First-principles data

According to rev-vdW-DF2, the reaction Pt(CH3)3(Cp)* + H* → Pt(CH3)2(Cp)* + CH4* on Si-terminated PtSi(011) (axes b < a < c) precovered with 2.5 H per nm² (surface cell area 1.58 nm²) has a breaking Pt-C bond distance at the TS of 2.49 angstrom, a C–H distance in the transition state, forming bond of 1.60 angstrom, an imaginary frequency of the transition state (magnitude, rigid slab) of 901 cm^-1, a net adsorbate charge at the transition state from Bader analysis of -0.58 e and an E_ZPE(TS) − E_ZPE(IS) of -0.08 eV.